First-principles data

BaCuCoF₆ (space group #5), (100)-oriented surface, 11.2 Å thick film
functional: r2SCAN meta-GGA
remark: doubtful: it includes the strain energy of another functional's geometry
surface energy σ: 0.44 J/m²